DD-RSH-CAM run on rhombohedral Sb2Te3 (R-3m), fluorine atom occupying a tellurium lattice site, on the 3a site with 6 Sb neighbours at a mean 3.16 Å finished: closest fluorine–antimony distance, charge state +1 = 2.23 Å, magnitude of the F displacement from its lattice site for defect charge +1 = 1.21 Å, closest fluorine–antimony distance, charge state -1 = 2.26 Å, magnitude of the F displacement from its lattice site for defect charge -1 = 1.31 Å